DFT results

Task: estimate the MS1 result for an I_Se center in Sc4As3Se (No. 65) (1 in 4) (remark: doubtful: it includes the strain energy of another functional's geometry).
Answer: ΔE_sub 2.4 eV

Task: estimate the r2SCAN+rVV10 result for the (010) face of SnNiSb (No. 31) (10.9 Å film).
Answer: E_vac − EF 4.5 eV

Task: estimate the GGA-PBEsol result for a (001) slab of PdRh4 (about 14 Å thick ({110} on the underlying cubic axes)).
Answer: length of lattice vector a 2.687 Å, cell parameter along the b axis 3.791 Å, mean NN distance 2.603 Å and distance between the outermost atomic planes 11.86 Å

Q: What does GGA-PBEsol give for Ag substituting for Au in Sc2AuAl3 (R-3m) (1 in 8)?
A: The density of states within about 0.4 eV of the Fermi energy is 0.715 states/eV per atom.

Q: What does PET-OMAD-S (machine-learned potential) give for ordered Sr2InAu3Sn3.5Ge0.5 (No. 121) (remark: doubtful: the cell and its end members may not have kept one structure)?
A: The energy of mixing ΔE_mix (reference states: Sr2InAu3Sn4 and Sr2InAu3Ge4, both in space group P-4m2) is 8.557 meV per atom.

Q: What does WC give for the (11-20) surface of Cd2STe (R3m) (6.5 Å film)?
A: The electron affinity χ is 3.9 eV.

Q: What does r²SCAN give for a B_C center (6-fold site) in Al8C3N4 (No. 166) (11.1% B)?
A: The length of lattice vector a is 3.228 Å, the unit-cell edge length c is 55.15 Å, the mean distance between the dopant and its 6 nearest neighbours is 2.106 Å and the change in average atomic volume is 0.566 %.

Task: estimate the GGA-PBEsol result for a V_Sb^0 center (site 1 of 3) in Cu3AgSr2Sb4 (No. 115) (30-atom cell, from the pure elements).
Answer: defect formation energy 0.8 eV

Task: estimate the r2SCAN+rVV10 result for an Ag_Ru center in Al3Ru2 (No. 139) (1 in 10).
Answer: ΔE_sub 1.7 eV

Task: estimate the HSE result for potassium cuprate(III) (No. 63).
Answer: computed Eg 3.0 eV

Task: estimate the AM05 result for As substituting for Si in SrRhGeSi2 (I4mm) (1 in 10).
Answer: density of states within about 0.4 eV of the Fermi energy 0.352 states/eV per atom

Task: estimate the r2SCAN+D3(BJ) result for modified-fluorite ruthenium dioxide.
Answer: density of states within about 0.4 eV of the Fermi energy 0.505 states/eV per atom

Task: estimate the HSE03 result for a Vac_V^0 center in VTi2ZrN4 (No. 22) (32-atom cell).
Answer: largest local spin magnetic moment μ_spin 1.877 μB

Q: What does r²SCAN give for the (010) face of BiPbFr (No. 44) (7.2 Å film)?
A: The valence band maximum below the vacuum level is 3.4 eV.

Task: estimate the HSE03 result for the (11-20) face of Al6Cu2CoRh (No. 156) (6.1 Å film).
Answer: density of states within about 0.2 eV of the Fermi energy 0.486 states/eV per atom

Task: estimate the r²SCAN result for a Pb_Nb center in Heusler AlRu2Nb (1 in 8).
Answer: length of lattice vector a 6.172 Å, mean distance between the dopant and its 8 nearest neighbours 2.715 Å and change in average atomic volume 0.890 %

Q: What does GGA-PBEsol give for a Hg_In center in CrInO2 (No. 166) (1 in 7)?
A: The density of states within about 0.4 eV of the Fermi energy is 0.375 states/eV per atom, the spin polarisation near the Fermi level is 77.71 %, the total magnetic moment per cell is 19.74 μB and the largest local spin magnetic moment μ_spin is 2.469 μB.

Task: estimate the GGA-PBEsol result for a Cd_Ga center in GaNiFeMn (No. 216) (1 in 8).
Answer: density of states within about 0.4 eV of the Fermi energy 0.781 states/eV per atom, spin polarisation near the Fermi level 53.18 %, total magnetic moment per cell 31.25 μB and largest local spin magnetic moment μ_spin 2.812 μB

Q: What does PET-OMat-S (machine-learned potential) give for Cs2CuNbS4 (Fddd)?
A: The volume per atom is 32 Å3/atom.

Q: What does r²SCAN give for yttrium(III) selenide (No. 15)?
A: The volume per atom is 29 Å3/atom.

Q: What does r²SCAN give for a H_i^0 center in ordered Hf0.6Ti0.4N (No. 139) (50-atom cell)?
A: The maximum host-atom displacement Δr_max is 0.157 Å.

Task: estimate the optPBE-vdW result for AgAu2PdCa4 (No. 166).
Answer: density of states within about 0.2 eV of the Fermi energy 0.645 states/eV per atom

Task: estimate the WC result for the (110) surface of Rh4PtAl5 (P4/mmm) (6.2 Å film).
Answer: density of states within about 0.2 eV of the Fermi energy 0.475 states/eV per atom

Q: What does r²SCAN give for a Pb_Sn center in ζ-Sn3Cu10 (No. 176) (1 in 6)?
A: The density of states within about 0.4 eV of the Fermi energy is 0.221 states/eV per atom.